First-principles data

## CF on fluorinated monoclinic HfO2(-111) with 18.3 F/nm², molecular adsorption, coverage 0.76 nm⁻²
r2SCAN+rVV10 results
remark: not checked against measurements; the surface is metastable, as it has a lower form; at best metastable, as a reacted form is lower in r2SCAN+rVV10; a bond of the surface opens
E_ads (negative for stable adsorption): -1.24 eV